DFT results

GGA-PBE run on GeBi2Te4, atomically thin sheet (remark: doubtful) finished: ionization potential = 4.65 eV
WC run on hexagonal close-packed Ti finished: resistivity times mean free path, ρλ (in the basal plane) = 12.40 10⁻¹⁶ Ω m², resistivity times mean free path, ρλ (along c) = 9.906 10⁻¹⁶ Ω m²